Simulation summary

r²SCAN+rVV10 predicts that Na3InF6 [P21/c] has a G-modulus of 24 GPa and a Young modulus of 63 GPa.

DFT-r2SCAN predicts that η-manganese(II) nitride [I4/mmm] has a G-modulus of 93 GPa and a Young modulus of 228 GPa.

DFT-r2SCAN gives Cu3Au-type Ni₃In a G-modulus of 77 GPa and a Young modulus of 201 GPa.

DFT-r2SCAN gives CaCu5-type YCu₅ [P6/mmm] a G-modulus of 49 GPa and a Young modulus of 130 GPa.

DFT-r2SCAN predicts that orthorhombic V₃Cr₂B₆ [Cmmm] has a G-modulus of 243 GPa and a Young modulus of 575 GPa.

r²SCAN+U gives trigonal RbFeIO₆ [P312] a G-modulus of 24 GPa and a Young modulus of 63 GPa.

r²SCAN+rVV10 predicts that cubic ammonia [P2₁3] has a G-modulus of 7 GPa and a Young modulus of 17 GPa.

DFT-r2SCAN gives Mn2Ga5 [P4/mbm] a G-modulus of 60 GPa and a Young modulus of 145 GPa.